Calculated properties

## supported Mn_5 cluster on bare GaAs(110), best structure from the search, no reaction with the substrate
rev-vdW-DF2 results
remark: the same calculation in r2SCAN+rVV10 missed its lab check; an atom lies within the surface; may include a change of the surface itself; includes a change of depth between the clusters; a larger cell may hold a lower, longer shape; rests on an intact structure that is metastable against reacting with the surface; the flat form isn't level
binding energy of one atom to the rest of the adsorbed cluster, relative to an isolated adatom (positive if bound): -0.27 eV